Calculated properties

antipolar orthorhombic (Pbca) Hf0.5Zr0.5O2 with La on 6.25% of the cation sites, Al on 6.25% of the cation sites and compensating vacancies on 3.12% of the O sites, stress-free, one quasi-random Hf14Zr14La2Al2O62 cell | r2SCAN+rVV10 | Q_Bader(La), mean: 2.14 e | Q_Bader(Hf), mean: 2.72 e | Q_Bader(Zr), mean: 2.68 e | Q_Bader(Al), mean: 2.59 e | Q_Bader(O), mean: -1.37 e